Computed values

With r²SCAN+rVV10, we obtain for adsorbed O$_3$ on a bare monoclinic HfO$_2$ (-111) surface (undissociated, 0.76 molecules/nm²) an adsorption energy E$_{ads}$ (negative = exothermic) of -1.31 eV.

With vdW-DF2, we obtain for HexSH adsorbed on TiN(111), with a full layer of O in the places of the next N, and H on one O in three (undissociated, 0.62 molecules/nm²) (remark: not checked against measurements; an idealized termination) an adsorption energy E$_{ads}$ (negative = exothermic) of -0.89 eV.

Calculations on CH$_4$ on the fully Si–H terminated Si(110) surface (undissociated, 0.80 molecules/nm²) with ωB97M-V//r²SCAN+rVV10 (remark: not checked against measurements) yield an adsorption energy E$_{ads}$ (negative = exothermic) of -0.12 eV.

With RPBE//rev-vdW-DF2, we obtain for Ru(PhEt)(chd) adsorbed on Ru(0001) precovered with 1.3 PhEt per nm² (1.59 nm² cell, PhEt: ethylbenzene, chd: 1,3-cyclohexadiene) (remark: the same calculation in rev-vdW-DF2 missed its lab check on clean surfaces) an E$_{ads}$ (negative if bound) of 1.14 eV and a weakening of adsorption relative to the clean surface (positive if weaker) of 0.75 eV.

With rev-vdW-DF2, we obtain for C$_2$H$_4$ on the (111) surface of iridium precovered with 7.8 CH species per nm² (slab cell with a surface area of 1.03 nm²) (remark: this method missed its lab check on clean surfaces) an E$_{ads}$ (negative if bound) of -1.01 eV and a weakening of adsorption relative to the clean surface (positive if weaker) of 0.38 eV.

With rev-vdW-DF2//r²SCAN+rVV10, we obtain for MeOH adsorbed on α-cristobalite SiO2(101) with 4.9 Si-CH3 per nm² (undissociated, 0.61 molecules/nm²) (remark: not checked against measurements) an adsorption energy E$_{ads}$ (negative = exothermic) of -0.34 eV.

Calculations on CH4 adsorbed on Ni/Si-terminated NiSi(010) (axes b < a < c) with rev-vdW-DF2 (remark: this method missed its lab check) yield an E$_{ads}$ (negative if bound) of -0.12 eV.

With RPBE, we obtain for adsorbed Cl atom on the bare (110) surface of RuAl (surface coverage 1.00 /nm²) (remark: the same calculation in r2SCAN+rVV10 missed its lab check) an adsorption energy E$_{ads}$ (negative = exothermic) of -3.17 eV and an E$_{ads}$ (vs. ½ Cl$_2$) of -1.87 eV.